Calculated properties

At the r²SCAN+rVV10 with HSE06 band edges level, strontium oxide (100) [Fm-3m] on top of tin dioxide (100) [P4$_2$/mnm] shows a valence band step from the substrate to the film of 2.78 eV and a conduction band step from the substrate to the film of 4.70 eV.

At the r²SCAN+rVV10 with HSE06 band edges level, Fd-3m ZnAl2O4(100) on P4mm BaTiO3(100) shows a valence band step from the substrate to the film of -1.94 eV and a conduction band step from the substrate to the film of 0.812 eV.

At the r²SCAN+rVV10 with HSE06 band edges level, zirconium silicate (110) [I4$_1$/amd] on top of rubidium azide (101) [I4/mcm] shows a valence band step from the substrate to the film of -1.59 eV and a conduction band step from the substrate to the film of -0.659 eV.

At the r²SCAN+rVV10 with HSE06 band edges level, NaHoS$_2$ (10-14) [R-3m] on top of aluminum phosphide (110) [F-43m] (remark: 4f levels left out) shows a valence band step from the substrate to the film of -1.46 eV and a conduction band step from the substrate to the film of -0.616 eV.